orthorhombic Ni3Sb, in the setting with a < b by PBEsol (remark: not checked against measurements) → combined area of the spin-up and spin-down Fermi surfaces 35.1 Å⁻², average Fermi velocity 4.25 ×10⁵ m/s, N(E_F) 0.732 states/(eV atom)
interstitial H in amorphous InGaZnO4 of low density (4.75 g/cm³), 168-atom sample no. 7 by r2SCAN + transition-state theory (remark: a learned potential made the glass; the activation energy is too high, to judge by measurements) → diffusion activation energy of the defect (charge state +1, 100–400 °C) 1.52 eV, log10 D_0 (cm²/s), q = +1, 100–400 °C -1.0
hydroxylated α-Al2O3(0001) (15.3 bridging OH/nm²), surface O atom (bonded to H and 2 Al, and to Hf of the adsorbate; donating 2 H bonds to O; level with the adsorbate-free surface's top heavy atom; O-Al 1.88 to 2.03 Å, O-adsorbate Hf 2.20 Å) beside the adsorbed product of the step O-HfCl3* + H2O → O-HfCl2(OH)* + HCl (earlier: HfCl4 binds at O-H and loses Cl as HCl), areal coverage of 0.73 per square nanometer by HSE06 ΔSCF on r2SCAN+rVV10 geometries (remark: its lab check passed, but had no case like this; the product may have lower forms) → binding energy E_b of the oxygen 1s level with respect to the vacuum level of the surface without adsorbates (calibrated to one measured line) 536.23 eV, O 1s core-level shift with respect to the substrate line 2.07 eV
a-In-Zn-O (cation ratio In:Zn = 1:3), O atom (bonded to 2 In and 2 Zn; 2.75 Å from the defect) at an O vacancy holding one H (charge +1; as H on metal; the missing O was bonded to 2 In and 1 Zn; nearest metals Zn at 1.8 Å, In at 2.1 Å, Zn at 2.7 Å, In at 2.7 Å and Zn at 2.9 Å) by HSE06 on r2SCAN geometries (remark: such values missed their lab check; a learned potential made the glass; includes a lasting rearrangement of the glass; the sign means little, as η is near 1) → ¹⁷O quadrupolar coupling constant C_Q 1.25 MHz
a-SiO2 (4.1 Si-CH3/nm²), etch step (*O)3Si(CH3) + HF(g) + H2O(g) → (*O)2SiF(CH3) + *OH + H2O(g) (HF breaking the Si-O back bond, with H2O as the proton's relay), Si center with bond distances of 1.61, 1.64 and 1.66 Å to O and 1.84 Å to C before reaction, 1.66 Å bond cleaved, 1.45 nm² simulation cell by r2SCAN+rVV10 (remark: not checked against measurements; one patch of a glass that a learned potential made; one site of one small amorphous model) → E_coads (both molecules before reaction, negative when bound) -1.14 eV, net energy change from separated reactants to separated products at the best site located -1.86 eV
clean Mo(110), O atom (in CH3O; bonded to C, and to 3 Mo of the surface) of reacted MeOH (split into CH3O (on Mo) and H (on Mo)), areal coverage of 0.89 per square nanometer by r2SCAN on r2SCAN+rVV10 geometries (remark: other products may be lower) → ground-state QTAIM charge of O -1.21 e, O Bader charge (core-hole state, incl. hole charge) -0.78 e, adsorbate Bader electron gain in the core-hole state (overstates charge transfer) 0.46
uncharged aqueous species [WO(C6H4O2)(C6H5O2)(OH)], distorted octahedral, singlet, ligand bound by 3 phenolic O and 1 phenolic OH, protonated at coordinated phenolic O; ligand, in any protonation state: catecholate by B3LYP-D4/C-PCM with no outer waters → shortest bond length from W to the ligand's phenolic O 1.923 Å, longest bond length from W to the ligand's phenolic O 1.983 Å, bond length from W to the ligand's phenolic OH 2.445 Å, W–O distance (terminal oxo) 1.715 Å, W–O distance to the hydroxido ligand 1.899 Å
dissociation of adsorbed Al(C2H5)3Cl into adsorbed Al(C2H5)3 and Cl on the Al/Rh-terminated RhAl(110) surface by harmonic transition-state theory on rev-vdW-DF2 (remark: this method missed its lab check on barriers; the barrier may be too low, as DFT didn't follow the whole path) → log10 of the forward rate constant in s⁻¹ at 200 °C 10.0, log10 of the forward rate constant in s⁻¹ at 300 °C 10.6, log10 of the forward rate constant in s⁻¹ at 400 °C 11.0, log₁₀(k_−1/s⁻¹), reverse step, per site with θ = 1 for each reacting adsorbate, T = 300 °C 5.7